Simulation summary

At the r2SCAN meta-GGA level, Th3SnN3 (space group C2/m) shows a number of 5p electrons per tin atom in filled states of 3.0, an occupied Sn 5p band centre relative to EF of -1.37 eV, a number of 2p electrons per nitrogen atom in filled states of 3.8 and an occupied N 2p band centre relative to EF of -3.29 eV.
According to r2SCAN meta-GGA, LaNi5Ge3 (space group Cmcm) has a number of 4s electrons per germanium atom in filled states of 1.4, an occupied Ge 4s band centre relative to EF of -9.45 eV, a number of 4p electrons per germanium atom in filled states of 3.1 and an occupied Ge 4p band centre relative to EF of -3.81 eV.